Simulation summary

Task: estimate the PET-OMAD-S (machine-learned potential) result for NaCO2 (space group P21/c) (-1% uniaxial strain along [010]).
Answer: ΔE vs. the undeformed cell 0.299 meV/atom and uniaxial stress (+ tensile, − compressive) -0.797 GPa

Task: estimate the LDA result for TlInNSb (space group P3m1, #156) (remark: doubtful: it includes the strain energy of another functional's geometry).
Answer: E_form 0.17 eV/atom

Q: What does PBE+D3(BJ) give for InB2P3 (space group P-6m2, #187)?
A: The average DOS within approximately ±0.4 eV of the Fermi level is 0.294 states/eV per atom.

Task: estimate the HSE06 result for Mn2AsBr (space group P3m1, #156).
Answer: magnetization M 0.00 μB/atom

Task: estimate the r²SCAN result for a free-standing 2D crystal of CoCl2 (remark: without LO-TO splitting).
Answer: ω_max(Γ) 265 cm^-1

Q: What does r²SCAN give for NiMo3Ti2 (space group Cm, #8) (at 6 GPa)?
A: The average DOS within approximately ±0.2 eV of the Fermi level is 1.054 states/eV per atom.

Task: estimate the revPBE+D3(BJ) result for Al4Sr (space group I4/mmm, #139) (+3% uniaxial strain along [001], other dimensions held).
Answer: ΔE vs. the undeformed cell 7.849 meV/atom and uniaxial stress (+ tensile, − compressive) 3.755 GPa

Q: What does MACE-MPA-0 (machine-learned potential) give for Ni3Fe3Sn2 (space group P-6m2)?
A: The C44 is 50.49 GPa, the Poisson's ratio from the Hill-averaged bulk and shear moduli is 0.332, the vL (polycrystal) is 4.817 km/s, the vt (polycrystal) is 2.417 km/s and the θD from elastic constants is 337.9 K.